First-principles data

## MoSeTe in #187, -1% isotropic strain within the (0001) plane
DFT (LDA) results
E_strained − E_unstrained: 3.035 meV per atom
average of the two in-plane principal stresses (tension taken as positive): -2.110 GPa

## VZrHfSe6, isolated sheet
DFT-PBEsol results
net magnetic moment μ: 0.21 μB per atom